Calculated properties

(CH$_{3}$)$_{3}$CNH$_{2}$ adsorbed on the (111) surface of Rh precovered with 2.5 Me-amd per nm², 1.57 nm² cell, Me-amd: N,N'-dimethylacetamidinate by r2SCAN+rVV10//rev-vdW-DF2 (remark: the same calculation in rev-vdW-DF2 missed its lab check on clean surfaces; the slab's lower magnetic state isn't used) → chemisorption or physisorption energy (negative if bound) -1.35 eV
trisilylamine adsorbed on fluorinated bixbyite Y2O3(111), with 3.1 bridging F per nm², coverage 0.52 per nm², intact by rev-vdW-DF2//r2SCAN+rVV10 (remark: not checked against measurements) → E$_{slab}$+ads − E$_{slab}$ − E$_{ads}$,free -1.16 eV
SiH3N(CH3)2 adsorbed on Co/Si-terminated CoSi(100) precovered with 3.4 CH2CHCH2 per nm², 1.17 nm² cell by r2SCAN+rVV10//rev-vdW-DF2 (remark: the same calculation in rev-vdW-DF2 missed its lab check on clean surfaces; an adsorbed state may be short-lived; it may split as it lands; the slab's lower magnetic state isn't used) → chemisorption or physisorption energy (negative if bound) -1.12 eV, shift in adsorption energy vs. the clean surface (positive if weaker) 1.23 eV
cyclo[CH(CH$_{3}$)CH$_{2}$CH$_{2}$CH$_{2}$CH$_{2}$] on the Al-terminated (110) surface of D0₂₃ ZrAl$_{3}$ by RPBE//rev-vdW-DF2 (remark: the same calculation in rev-vdW-DF2 missed its lab check) → chemisorption or physisorption energy (negative if bound) 0.18 eV, formation energy relative to CH$_{4}$(g) and H$_{2}$(g) 5.03 eV
AlH3(N(CH3)3) adsorbed on Al-terminated θ-CuAl2(001) precovered with 2.2 hfac per nm², 1.83 nm² cell, hfac: hexafluoroacetylacetonate by r2SCAN+rVV10//rev-vdW-DF2 (remark: the same calculation in rev-vdW-DF2 missed its lab check on clean surfaces; the surface itself rearranges; the layer rearranges into a lower form than its reference; the layer has a lower arrangement that the search missed; the search may have missed a lower arrangement of the layer) → chemisorption or physisorption energy (negative if bound) -2.47 eV
Ta(CH3)3Cl2 adsorbed on Si-terminated TaSi2(10-12) precovered with 17.7 Ta per nm², 1.53 nm² cell by RPBE//rev-vdW-DF2 (remark: the same calculation in rev-vdW-DF2 missed its lab check on clean surfaces; the surface itself rearranges; it may split as it lands; the layer has a lower arrangement that the search missed) → chemisorption or physisorption energy (negative if bound) -3.45 eV, shift in adsorption energy vs. the clean surface (positive if weaker) -4.33 eV
IrF6 adsorbed on Ir(111) precovered with 4.8 C2H5 per nm², 1.03 nm² cell by optB88-vdW//rev-vdW-DF2 (remark: the same calculation in rev-vdW-DF2 missed its lab check on clean surfaces) → chemisorption or physisorption energy (negative if bound) -2.50 eV, shift in adsorption energy vs. the clean surface (positive if weaker) 0.03 eV
EtSH adsorbed on Ge(111), with one H on each top Ge atom, coverage 0.80 per nm², intact by RPBE-D3//r2SCAN+rVV10 (remark: not checked against measurements) → E$_{slab}$+ads − E$_{slab}$ − E$_{ads}$,free -0.27 eV
RuO4 adsorbed on Ru/Si-terminated CsCl-type RuSi(110) precovered with 4.1 N(CH3)2 per nm², simulation cell of 0.97 nm² in the surface plane by rev-vdW-DF2 (remark: this method missed its lab check on clean surfaces; the surface itself rearranges; the layer rearranges into a higher form than its reference, and a lower one may exist; an adsorbed state may be short-lived) → chemisorption or physisorption energy (negative if bound) -4.06 eV, shift in adsorption energy vs. the clean surface (positive if weaker) 0.68 eV
SiH$_{2}$Cl$_{2}$ adsorbed on fluorinated α-Al$_{2}$O$_{3}$(1$\bar{1}$02) with 8.2 terminal F and 8.2 bridging F per nm², 0.82 intact molecules per nm² by HSE06-D3//r2SCAN+rVV10 (remark: not checked against measurements; the surface is metastable, as it has a lower form) → E$_{slab}$+ads − E$_{slab}$ − E$_{ads}$,free -0.35 eV
Ru(CH2CHCHCH2)(PhEt) adsorbed on Ru(0001) precovered with 7.5 CO per nm², 1.59 nm² cell, PhEt: ethylbenzene by rev-vdW-DF2 (remark: this method missed its lab check on clean surfaces; an adsorbate's ring lies on the surface, and has nearly left its metal; an adsorbed state may be short-lived) → chemisorption or physisorption energy (negative if bound) -2.17 eV
InCl3 adsorbed on bare monoclinic HfO2(-111), coverage 0.76 per nm², intact by ωB97M-V//r2SCAN+rVV10 (remark: not checked against measurements; counts from the monomer, though the vapour can be largely dimers) → E$_{slab}$+ads − E$_{slab}$ − E$_{ads}$,free -3.15 eV